Calculated properties

F/a-SiO2 at 4.1 F atoms nm⁻², C atom (bonded to H and 2 N) of intact adsorbed imidazole, coverage 0.69 per nm² | PBEsol ΔSCF on r2SCAN+rVV10 geometries (remark: its lab check passed, but had no case like this; one small patch, and a learned potential made the glass; the surface is metastable, as it has a lower form) | C 1s core ionization energy (relative to the vacuum level of the surface with no adsorbate, calibrated using one experimental peak): 293.26 eV